Simulation summary

* isolated system of one neutral zirconium atom and one neutral rhodium atom, zero of energy at infinitely separated atoms, lowest electronic state obtained: scalar-relativistic r2SCAN (remark: not checked against measurements; r2SCAN's free Zr atom has a configuration that isn't the lowest in CCSD(T)) potential energy of interaction with the atoms 1.6 Å apart 2.736 eV, potential energy of interaction with the atoms 1.8 Å apart -3.188 eV, potential energy of interaction with the atoms 2 Å apart -4.816 eV
* dissociation step *CNH → *NH + *C on the (0001) facet of Ru: rev-vdW-DF2 d(C–N) at the transition state for the bond being cleaved 1.86 Å, abs(ν_imag) at the TS, rigid slab 357 cm^-1, net Bader charge of the adsorbate at the transition state -0.99 e, ZPVE correction to the forward barrier height -0.05 eV
* a-InGaZnO4 (cooling rate 270 K/ps), nearest metal to an H on metal at an O vacancy holding two H (charge 0): LAK ΔSCF on r2SCAN geometries (remark: not checked against measurements; a learned potential made the glass; some sites include a lasting rearrangement of the glass) Ga 2p BE shift vs. the defect-free film's Ga mean (average of 8 Ga sites) 0.10 eV, lowest shift in Ga 2p core-electron binding energy (ΔCEBE) among 8 gallium sites, measured from the gallium mean in the defect-free film -0.13 eV, Ga 2p BE shift vs. the defect-free film's Ga mean (highest of 8 sites occupied by Ga) 0.33 eV, 1-sigma scatter of the Ga 2p core-electron binding energy shift (ΔCEBE) across 8 sites where the atom concerned is gallium 0.16 eV, Zn 2p BE shift vs. the defect-free film's Zn mean (average of 5 Zn sites) 0.13 eV, lowest shift in Zn 2p core-electron binding energy (ΔCEBE) among 5 zinc sites, measured from the zinc mean in the defect-free film 0.05 eV
* the aqueous cleavage of the Si-Sn bond of SiH3-SnH3 (a cluster model of SiGeSn) by HF2⁻, 3 further explicit waters, etchant at 1 mol/L, associative path: ωB97M-V/C-PCM//B3LYP-D4 (remark: this method missed its lab check; no saddle was found, so a constrained structure stands in for it) Gibbs free energy change ΔG on going from the separated reactants to the second TS (Si–Sn scission) at 25 °C 42.1 kJ/mol
* amorphous indium gallium zinc oxide with an atomic ratio of In:Ga:Zn = 5:1:6, O atom (of a hydroxyl; neighbours Ga at 2.05 Å (which has 5 O), Zn at 2.12 Å (5 O), In at 2.22 Å (5 O); H at 0.984 Å; 0.98 Å from the defect) at interstitial H (charge +1; as a hydroxyl; nearest metals Zn at 2.6 Å, Ga at 2.7 Å, Zn at 2.8 Å, Zn at 2.8 Å and In at 2.9 Å): LAK on r2SCAN geometries (remark: such values missed their lab check; a learned potential made the glass) ¹⁷O quadrupole coupling constant (C_Q) -6.08 MHz, asymmetry parameter η of the electric field gradient tensor 0.60
* gas-phase negative ion formation via e⁻ + COF2 → CF2 + O⁻: PBE0-D3(BJ)//ωB97X-D3(BJ) (remark: not checked against measurements) thermochemical threshold E_th(0 K) 5.54 eV
* La-doped HfO2/SiO2 gate stack on Si(001), Si atom (bonded to 3 Si at 2.31 to 2.43 Å; 0.0 Å from the defect's centre; 0.9 Å into the Si from the Si/SiO2 interface at the channel's lower face) at a Si dangling bond (backed by three Si) (charge +1; 0.9 Å into the Si from the Si/SiO2 interface at the channel's lower face) in a stack: HSE06 hybrid DFT (remark: one small model of the interface) net charge on Si from ground-state IAO population analysis 0.22 e
* solid Ir(C5Me5)(allyl)(C2F5) (C2F5 has SMILES F[C-](F)C(F)(F)F), P-1 phase, molecular solid, 4 formula units in each primitive cell: rev-vdW-DF2 average iridium–carbon bond length 2.201 Å, min. intermol. F-H dist. 2.37 Å, minimum intermolecular H–H distance 2.14 Å, min. intermol. C-H dist. 2.75 Å
* CCOH adsorbed on the Cu (111) facet: rev-vdW-DF2 minimum bond length from adsorbed-species carbon to surface copper 1.96 Å, carbon–carbon bond length in the adsorbate 1.29 Å, intra-adsorbate C–O bond length 1.31 Å, intra-adsorbate O–H bond length 0.98 Å
* amorphous indium gallium zinc oxide with an atomic ratio of In:Ga:Zn = 1:1:4, Zn atom (bonded to 5 O at 2.02 to 2.23 Å), quenched, defect-free, sample ID 2: LAK on r2SCAN geometries (remark: such values missed their lab check; a learned potential made the glass) ⁶⁷Zn quadrupole coupling C_Q (eQV_zz/h) 9.7 MHz
* c-Si, F_i-Ga_Si pair, charge 0, C1 symmetry, atom: the defect's F, with 1 Si and 1 Ga as neighbours: r2SCAN meta-GGA largest principal self-force constant with all other atoms frozen 28.6 eV/Å², on-site force constant along the intermediate principal axis (all other atoms fixed) 1.50 eV/Å², lowest eigenvalue of the single-atom Hessian (all other atoms frozen) 0.70 eV/Å²
* oxygen vacancy in amorphous In–Ga–Zn–O (In:Ga:Zn = 1:1:2), 162-atom supercell, sample 6, E_F at the CBM, referenced to ½O2: r2SCAN meta-GGA (remark: a learned potential made the glass; not checked against measurements) formation energy at the most stable site in charge state +2 2.36 eV, formation energy at the most stable site in charge state 0 2.90 eV